Computed values

Within r2SCAN ΔSCF on r2SCAN+rVV10 geometries, a C atom (in CH3Ga; bonded to 3 H and Ga) of reacted GaMe3 (split into CH3Ga (on Ir) and 2 × CH3 (on Ir)) on Ir(111) surface with a 1/4 ML (2×2) oxygen overlayer in fcc hollow sites (coverage 0.98 per nm²) (remark: not checked against measurements; other products may be lower) is found to have a core-level C 1s binding-energy shift (relative to C bonded to 3 H and Ga in gaseous GaMe3, after adding the adsorbate-free surface's work function) of -0.18 eV, an initial-state part of the C 1s shift (relative to C bonded to 3 H and Ga in gaseous GaMe3, after adding the adsorbate-free surface's work function) of 1.87 eV and a final-state (screening) part of the C 1s shift (relative to C bonded to 3 H and Ga in gaseous GaMe3, after adding the adsorbate-free surface's work function) of -2.05 eV.